Within r2SCAN, Sr3AlWN5 in P21/c is found to have a formation energy per atom of -1.23 eV/atom. Ca3Sn in Pm-3m was studied in r2SCAN, where its formation energy per atom equals -0.52 eV/atom.